Calculated properties

Cu₆LaSi₂ (#123), Sb replacing Si (Sb_{Si}), 25% Sb doping by rev-vdW-DF2 → mean density of states in a window of roughly ±0.4 eV centred on E_F 0.363 states/eV per atom
CuNb₁₁O₁₂ (#139) by r2SCAN → mean density of states in a window of roughly ±0.4 eV centred on E_F 0.382 states/eV per atom